DFT results

| formula | space group | system | method | remark | result |
|---|---|---|---|---|---|
| the reaction Al(CH3)3* → Al(CH3)2* + CH3* on Al/Co-terminated CoAl(110) precovered with 3.3 CH2CHCH2 per nm² | - | 0.91 nm² cell | RPBE//rev-vdW-DF2 | only an estimate, as no saddle converged; DFT didn't follow the whole path; the reactant is unbound in this method, so this means little | E_a from the adsorbed reactant 0.51 eV |
| alpha-cristobalite SiO₂ (101) surface carrying 4.9 × 10¹⁴ single silanols/cm² | - | band of the Hf-Cl stretch of Cl bonded to Hf (one mode per cell) at the reacting site after the step Zr-O-H* + HfCl4 → Zr-O-HfCl3* + HCl (earlier: ZrCl4 binds at O-H and loses Cl as HCl, then H2O replaces the grafted group's Cl with OH, releasing HCl (three times)), 1.6 nm² cell | DFT (PBEsol) | such values missed their lab check in r2SCAN+rVV10; the product may have lower forms; less sure, as it couples to atoms that were held | harmonic frequency ω 323 cm^-1 |
| amorphous indium gallium zinc oxide with an atomic ratio of In:Ga:Zn = 1:2:1 | - | O atom (bonded to 1 Ga and 2 Zn; to 1 In, 1 Ga and 2 Zn without the defect; 2.96 Å from the defect) at interstitial H (charge -1; as a hydroxyl; nearest metals Ga at 2.4 Å, Zn at 2.6 Å, In at 3.0 Å, Ga at 3.1 Å and Ga at 3.5 Å) | r2SCAN meta-GGA | such values missed their lab check; a learned potential made the glass; it may ionize in a larger cell; metals trap two of the electrons, and in HSE06 such forms are almost never as stable as charge +1; the sign means little, as η is near 1 | C_Q(¹⁷O) 4.60 MHz; η (EFG) 0.92 |
| N3 Nb4 | I4/mmm, no. 139 | Mo dissolved, rich limits set by the pure elements or spontaneous vacancies, ignoring other compounds | optB86b-vdW on r2SCAN geometries | not checked against measurements; this route is in doubt | equilibrium activation energy for diffusion by the interstitial mechanism, relative to its most stable site (Nb-rich limit) 8.70 eV; equilibrium activation energy for diffusion by the interstitial mechanism, relative to its most stable site (N-rich limit) 10.71 eV |
| NH₂- and H-passivated Si(100)-2×1 (one of each per dimer, NH₂ lining one side of the row and H the other) | - | surface Si atom (bonded to N and 2 Si, and to O of the adsorbate; 1.5 Å below the adsorbate-free surface's top heavy atom) beside reacted hexafluoroacetylacetone (enol) (inserted into a surface Si-Si bond), coverage 0.85 per nm² | r2SCAN on r2SCAN+rVV10 geometries | other products may be lower | Si Bader charge (ground state) 1.59 e; atoms-in-molecules (AIM) charge on Si with the core vacancy present and its charge counted 0.79 e |
| Mo(HCl)(NH)_ads → Mo(NH)_ads + HCl_ads on Mo₂N(001) (β phase, Mo/N surface termination) | - | - | harmonic transition-state theory on optB88-vdW//rev-vdW-DF2 | the same calculation in rev-vdW-DF2 missed its lab check on barriers; the program warned about an electronic state | log10 of the backward rate constant in site⁻¹ s⁻¹ at 300 °C and unit coverages 10.0 |
| hydroxylated monoclinic ZrO2(-111), with 4.5 bridging OH per nm² | - | band of the Hf-Cl stretch of Cl bonded to Hf (one mode per cell) at the reacting site before the step O-HfCl3* + H2O → O-HfCl2(OH)* + HCl (earlier: HfCl4 binds at O-H and loses Cl as HCl), 1.3 nm² cell | r2SCAN+rVV10 | not checked against measurements; less sure, as it couples to atoms that were held | integrated IR absorption intensity per cell, polarised along the surface normal 12 km/mol |
| hexagonal La₂O₃ | - | complex of La-site Si and La-site Zr, charge +1, spin 1/2, about Cs symmetry, nucleus: La with 7 O at 2.37 to 2.65 Å, 3.6 Å from the atom with the most spin, mean of 2 alike | HSE06 hybrid DFT | hardly checked against measurements for such a metal; this charge is never the stable one; the isotropic part lacks core polarization | lanthanum-139 principal hyperfine constant closest to zero -0.96 MHz; middle eigenvalue of the ¹³⁹La hyperfine interaction tensor (ordered by absolute value) -1.91 MHz; largest-magnitude principal value of the ¹³⁹La hyperfine tensor 10.2 MHz |
| hydroxylated alpha-Al₂O₃ (0001) carrying 15.3 × 10¹⁴ bridging OH/cm² | - | band of the antisymmetric C-H stretch of CH3 bonded to C (mixed with the antisymmetric C-H stretch of CH2 bonded to C and Zn; 2 modes per cell) at the reacting site after the step O-SiMe3* + ZnEt2 → O-ZnEt* + SiMe3Et (earlier: SiMe3(NMe2) binds at O-H and loses NMe2 as HNMe2), 1.4 nm² cell | r2SCAN+rVV10 | the product may have lower forms | mean bond distance of the stretching bonds 1.097 Å; interatomic force constant along the bond axis, from the Cartesian Hessian 28.6 eV/Å²; proportion of the band due to the named motion 76 % |
| bare Ir(111) surface | - | ordered monolayer of the phosphonic acid C6H7O3P (R-PO(OH)2 → RPO3H* + ½ H2, R = phenyl) | r2SCAN+rVV10 on rev-vdW-DF2 geometries | this kind of calculation missed its lab check | grafting density σ with minimum energy per molecule (σ = 3.93, 4.49 or 5.24) 3.93 molecules/nm² |
| monoclinic HfO₂(001) film on an amorphous SiO₂ substrate | - | O atom (bonded to 3 Hf at 2.02 to 2.07 Å; 2.3 Å from the defect's centre; 6.0 Å into the monoclinic HfO2 from the interface) at interstitial H (charge -1; 4.5 Å into the monoclinic HfO2 from the interface) in a stack | HSE06 ΔSCF | atoms' shifts narrowly missed their lab check; one small model of the interface | O 1s core-level shift relative to the same atom in the defect-free structure -0.20 eV |
| clean W(100) surface | - | one impact of a neutral 25 eV He atom, incident along the normal, on a line that passes 1.45 Å from W at the top and 1.35 Å from W 1.5 Å below the top, slab at 0 K | r2SCAN molecular dynamics | one trajectory, not a mean | largest depth attained by He along the inward normal from the uppermost host atom (negative above it) 5.95 Å; distance of closest approach between the projectile and any W atom 1.07 Å |
| amorphous oxide of In and Zn in the atomic ratio 1:2 | - | O atom (bonded to 4 Zn; 3.57 Å from the defect) at interstitial H (charge -1; as a hydroxyl; nearest metals Zn at 2.7 Å, In at 2.7 Å, Zn at 2.8 Å, Zn at 3.1 Å and Zn at 3.1 Å) | r2SCAN meta-GGA | not checked against measurements; a learned potential made the glass; it may ionize in a larger cell; metals trap two of the electrons, and in HSE06 such forms are almost never as stable as charge +1; includes a lasting rearrangement of the glass; without the cell's charged background, about 0.2 eV higher per unit of positive charge; with the core hole its sign may differ | initial-state O 1s binding energy relative to the average for oxygen in the defect-free film -0.43 eV; defect-induced initial-state shift in the O 1s binding energy of the same atom -0.05 eV |
| SnF4(001) | - | reaction SnBr2* + F* + HBr(g) → SnBr3* + HF(g) at a top Sn atom (originally bonded to 6 F), 1.65 nm² cell | HSE06-D3(BJ)//r2SCAN+rVV10 | not checked against measurements; a state may be metastable | energy of reaction for ligand uptake 0.11 eV |
| dissociation of adsorbed SiH₃Cl into SiH₂Cl* and H* on the Ni/Si-terminated (111) surface of NiSi at an EtCp precoverage of 1.9 nm⁻² | - | 1.54 nm² cell | rev-vdW-DF2 | this method missed its lab check on clean surfaces' barriers; no saddle, as the path falls straight to the products | highest energy on the proposed pathway, referenced to products adsorbed on separate slabs 1.27 eV; E_a,app along the proposed path (gas-phase reactant as reference) -0.39 eV |
| decomposition HCOOH* → HCO* + OH* at 1.7 (Cp) nm⁻² precoverage on Rh(211) | - | 1.78 nm² cell | RPBE//rev-vdW-DF2 | not checked against measurements; the search may have missed a lower arrangement of the layer | reaction energy for separately adsorbed reactants and products -0.57 eV |